Calculated properties

Within TASK, a regular Si-Si bond with added Cl near the interface of nitrided SiO2 on Si(001) (1.2 Å into the Si from interface 1) (remark: one site in one model; shallow levels aren't counted) is found to have a preferred charge state for a Fermi level at the Si valence-band edge of 1 e and a q at E_F = E_CBM of Si of -1 e. Within DFT-r2SCAN, a Si vacancy near the interface of a HfO₂/SiO₂ stack on Si(110) (4.4 Å into the Si from interface 4, the lower (110) face of Si against SiO2, at a site bonded to 4 Si) (remark: one site in one model; shallow levels aren't counted; a nearby site is lower; a lower state of another sort isn't counted; a broken-symmetry spin state) is found to have a preferred charge state for a Fermi level at the Si valence-band edge of 0.00 e and a q at E_F = E_CBM of Si of -1 e.